Simulation summary

Within optB88-vdW, the point defect V_Ta^× (next to 12 Cr, 3 Ga and 1 Ta) in Ta3Cr8Ga in P3m1, #156 (36-atom cell, μi = μi(pure element)) (remark: doubtful: it includes the strain energy of another functional's geometry) is found to have an E_form of 4.48 eV.
The point defect Mn_Ti^× in TiMnCoSn in F-43m, #216 (32-atom cell, μi = μi(pure element)) was studied in SevenNet-0 (machine-learned potential), where its E_form equals 1.59 eV.
Within r²SCAN-L, the point defect V_S^× (site 4 of 4) in ordered W0.75Mo0.25SSe0.5Te0.5 in P3m1, #156 (36-atom cell, μi = μi(pure element)) (remark: doubtful: it includes the strain energy of another functional's geometry) is found to have an E_form of 3.58 eV.
A neutral Sc-on-Ni antisite in Sc3NiCu2 in Cmmm (24-atom cell, from the pure elements) was studied in r2SCAN, where its E_form equals 2.16 eV.
The point defect V_S^× in In2CuMnS4 in I-42m, #121 (32-atom cell, μi = μi(pure element)) was studied in PET-OMat-S (machine-learned potential), where its E_form equals 1.09 eV.
The point defect Ga_Se^× (next to 3 Mn) in Mn3GaVSe8 in R3m, #160 (26-atom cell, μi = μi(pure element)) was studied in PET-OMat-S (machine-learned potential), where its E_form equals 1.53 eV.
The point defect Cu_In^× in copper indium disulfide in R3m, #160 (28-atom cell, μi = μi(pure element)) was studied in LDA (remark: doubtful: it includes the strain energy of another functional's geometry), where its E_form equals 0.49 eV.
Within r2SCAN, the point defect V_Al^× (site 2 of 3) in ordered In1.5Al1.5N2P in P1, #1 (24-atom cell, μi = μi(pure element)) is found to have an E_form of 3.46 eV.
Within r2SCAN, the point defect Rh_Y^× in Y2Rh3Si in P63/mmc, #194 (36-atom cell, μi = μi(pure element)) is found to have an E_form of 1.68 eV.
Within MACE-MPA-0 (machine-learned potential), the point defect La_i^× in MgLa2Ge2 in P4/mbm, #127 (30-atom cell, μi = μi(pure element)) is found to have an E_form of 2.61 eV.
Within LDA, the point defect Ga_In^× in ordered In0.5Ga0.5S0.5Se0.5 in Pmn21, #31 (32-atom cell, μi = μi(pure element)) (remark: doubtful: it includes the strain energy of another functional's geometry) is found to have an E_form of 0.10 eV.
Within r2SCAN, the point defect V_Al^× in Ni2AlO4 in I41/amd, #141 (28-atom cell, μi = μi(pure element)) (remark: doubtful) is found to have an E_form of 8.09 eV.
Within HSE06, the point defect V_Se^× in Sn3As2Se6 in P-3, #147 (33-atom cell, μi = μi(pure element)) (remark: doubtful: it includes the strain energy of another functional's geometry) is found to have an E_form of 0.79 eV.
Within r2SCAN, the point defect La_Ag^× in La4Ag2O in I4/mmm, #139 (35-atom cell, μi = μi(pure element)) is found to have an E_form of 1.43 eV.
Within r2SCAN, the point defect V_In^× (site 3 of 4) in ordered InP0.875As0.125 in Pmmm, #47 (32-atom cell, μi = μi(pure element)) (remark: doubtful) is found to have an E_form of 2.31 eV.
Within SOGGA, the point defect V_Ni^× (site 3 of 3) in Fe2CoNi5 in Pbam, #55 (32-atom cell, μi = μi(pure element)) (remark: doubtful: it includes the strain energy of another functional's geometry) is found to have an E_form of 2.27 eV.
A neutral Cs vacancy in Cs2LiCoC6N6 in Fm-3m (32-atom cell, from the pure elements) was studied in r2SCAN, where its E_form equals 6.02 eV.
The point defect C_i^× in Ni6In2C in Fm-3m, #225 (36-atom cell, μi = μi(pure element)) was studied in r2SCAN, where its E_form equals 0.85 eV.
Within PET-MAD-S 1.6 (machine-learned potential), the point defect V_Zn^× in Au10Zn2Bi in P-1, #2 (26-atom cell, μi = μi(pure element)) is found to have an E_form of 0.60 eV.
Within PBEsol, the point defect Al_i^× in La2Ir3PdAl4 in P-4m2, #115 (40-atom cell, μi = μi(pure element)) is found to have an E_form of 2.23 eV.
Within r2SCAN, the point defect V_O^× (4-fold site) in RbAmCO5 in P63/mmc, #194 (48-atom cell, μi = μi(pure element)) (remark: doubtful: it includes the strain energy of another functional's geometry) is found to have an E_form of 2.52 eV.
Within r²SCAN+rVV10, the point defect Co_Ir^× (next to 8 Co and 4 Ir) in Ir3Co5 in I4/mmm, #139 (Ir-rich limit, 32-atom supercell) is found to have an E_form of -0.46 eV.
A neutral Te vacancy (site 4 of 4) in Hf2NbSe2Te4 in P3m1 (36-atom cell, from the pure elements) was studied in r²SCAN+D3(BJ), where its E_form equals 3.29 eV.
Within PBEsol, the point defect V_Au^× in Ni3AuO in Pm-3m, #221 (35-atom cell, μi = μi(pure element)) is found to have an E_form of 1.83 eV.